DFT results

Mo1 Ni2 Pd6 [C2/m, #12] by r2SCAN => total magnetic moment per atom 0.00 Bohr magnetons per atom
NaCl-type americium antimonide by r2SCAN+rVV10 => total magnetic moment per atom 0.00 Bohr magnetons per atom
C15H12CoN6O3 [P-1, #2] by r2SCAN+rVV10 => total magnetic moment per atom 0.08 Bohr magnetons per atom
Ti3 V1 [Fm-3m, #225] by r2SCAN => total magnetic moment per atom 0.06 Bohr magnetons per atom
Ba2 O5 Os1 Rb1 [Immm, #71] by r2SCAN => total magnetic moment per atom 0.00 Bohr magnetons per atom
Ba2RhF8 [C2/m] by r2SCAN => total magnetic moment per atom 0.00 Bohr magnetons per atom
TiCoRhIr [Pmmm] by r2SCAN => total magnetic moment per atom 0.00 Bohr magnetons per atom
Al3 Co1 Ni1 Pt1 Zr3 [P-6, #174] by r2SCAN => total magnetic moment per atom 0.00 Bohr magnetons per atom
MnPaSe3 [Cmcm] by r2SCAN => total magnetic moment per atom 0.00 Bohr magnetons per atom
Gd3MnI3 [P21/m] by r2SCAN+rVV10 => total magnetic moment per atom 0.00 Bohr magnetons per atom
Fe1 Li3 O5 Si1 [Pna21, #33] by r2SCAN+U => total magnetic moment per atom 0.00 Bohr magnetons per atom
Ti4VN4 [I4/m] by r2SCAN => total magnetic moment per atom 0.15 Bohr magnetons per atom
Sr8NiAu2 [C2/m] by r2SCAN => total magnetic moment per atom 0.01 Bohr magnetons per atom
Ac2 Mo1 O6 Y1 [P21/c, #14] by r2SCAN+U => total magnetic moment per atom 0.00 Bohr magnetons per atom
Br10 Co1 La6 [P-1, #2] by r2SCAN+rVV10 => total magnetic moment per atom 0.00 Bohr magnetons per atom
Cd2 Co1 Np1 O6 [P21/c, #14] by r2SCAN+U => total magnetic moment per atom 0.40 Bohr magnetons per atom
Cu4 Ga2 Mn1 Sc1 [P4/mmm, #123] by r2SCAN => total magnetic moment per atom 0.48 Bohr magnetons per atom
RbKAgF6 [Cm] by r2SCAN => total magnetic moment per atom 0.00 Bohr magnetons per atom
Ba3 O6 Pu1 [P21/c, #14] by r2SCAN => total magnetic moment per atom 0.00 Bohr magnetons per atom
CeOs4As12 [Im-3] by r2SCAN => total magnetic moment per atom 0.00 Bohr magnetons per atom
Cr1 Cu2 O4 Sc1 [P-3m1, #164] by r2SCAN+U => total magnetic moment per atom 0.38 Bohr magnetons per atom
Ni2 Rh7 [P-31m, #162] by r2SCAN => total magnetic moment per atom 0.00 Bohr magnetons per atom
Ca2 Fe1 O6 Re1 [P21/c, #14] by r2SCAN+U => total magnetic moment per atom 0.30 Bohr magnetons per atom [lab value: saturation moment per atom = 0.22 μB (double perovskite, 4.2 K, at 5 T)]
CdCo2F6 [P-31m] by r2SCAN+U => total magnetic moment per atom 0.00 Bohr magnetons per atom